Within BLYP, hexagonal YAg₂Al₃ in P6/mmm, No. 191 is found to have a lowest Γ-point phonon frequency excluding acoustic modes (imaginary reported as negative) of 58.67 cm^-1. tetragonal Ca₂ZnPtN in P4/mmm, No. 123 was studied in PBEsol, where its V/N equals 18 Å3/atom. hexagonal In₂Bi in P6₃/mmc, No. 194 was studied in LDA (VWN), where its average DOS within approximately ±0.2 eV of the Fermi level equals 0.425 states/eV per atom. rhombohedral MgVI₄ in R3̄m, No. 166 ([112̄0] axis strained uniaxially by +1.2%) was studied in r2SCAN+D3(BJ), where its V/N equals 34 Å3/atom.